Calculated properties

Task: estimate the HSE result for ZnWO4 (P2/c).
Answer: calculated bandgap 4.40 eV

Q: What does PET-MAD, on structures that it relaxed and DFT didn't give for the (101) surface of TiIn (P4/mmm) (remark: on (101), O next to Ti, H to In and Ti)?
A: The MLIP activation barrier Ea for dissociation of adsorbed H₂O at MLIP-optimized geometries is 0.62 eV and the transition-state energy ETS for dissociative adsorption of H₂O (ML force field for both relaxation and energies) is -0.192 eV.